formula, space group, case, experiment, functional, result
Li2Ga, "Cmcm, #63", -, -, r2SCAN+rVV10, density 3.06 g/cm³; energy above competing phases -7 meV/atom; cohesive energy 2.40 eV/atom; states at Fermi level 0.21 per eV per atom
CuHg2InSe4, "I-42m, #121", -, -, r²SCAN, formation energy -0.41 eV/atom
LaCoGe2, "Cmcm, #63", (131) facet, -, RPBE, adsorption energy of whole H2O in RPBE -0.51 eV
Cr3MnAl2, "P4mm, #99", -, -, r²SCAN, formation energy -0.15 eV/atom
Sr6ZrO8, Fm-3m, -, -, "r2SCAN, an upper bound", depth of the polar well 0.0 meV per atom; barrier to reversing the polarisation 0.0 meV per atom
Nb5Pt3, "Cmmm, #65", -, -, r²SCAN, bulk modulus 222 GPa
Ba8Zn7Tc(CO3)8F16, P-6, -, -, r²SCAN, density 4.99 g/cm³; cohesive energy 5.26 eV/atom
MnAl3, "I4/mmm, #139", -, MnAl3 (phase not stated): density = 3.896 g/cm³ (X-ray), r²SCAN, density 3.94 g/cm³; energy above competing phases 2 meV/atom; cohesive energy 3.73 eV/atom; states at Fermi level 0.39 per eV per atom
Ac3P2S, "Immm, #71", (103) facet, -, PBEsol, surface energy 0.66 J/m2
In2BiSe, "R-3m, #166", -, -, r2SCAN+rVV10, density 7.86 g/cm³; energy above competing phases 101 meV/atom; cohesive energy 2.88 eV/atom; states at Fermi level 0.37 per eV per atom
Ta3AlC, Cmcm, -, -, r²SCAN, shear modulus 109 GPa; Young's modulus 281 GPa
Na2Pd3O4, "Immm, #71", neutral vacant oxygen site, -, r²SCAN, change of the net moment by a vacancy 0.00 μB
TaV3C2, Imma, (031) surface, -, r2SCAN+rVV10, surface energy 3.20 J/m2
C8F8, "I4_1/a, #88", (100) facet, -, the study of adsorption in HSE06 (starting from r2SCAN+rVV10's structures), adsorption energy of H by HSE06 0.81 eV
Bi2GeO5, "Cmc2_1, #36", -, "Bi2GeO5 (orthorhombic, Cmc21): optical gap = 3.35 eV (powder, nanostructure, from absorption edge near 370 nm, nanosheet microflowers, UV-vis diffuse reflectance)", HSE06, theoretical least direct gap 3.86 eV; theoretical band gap with spin-orbit coupling 3.48 eV
CuC32N8F16, P-1, -, -, r²SCAN, bulk modulus 7 GPa